Calculated properties

Ti4Cr3N7 (No. 12), on the lattice of Zr4Cr3N7 by HSE03 (remark: doubtful) => calculated E_gap 0.00 eV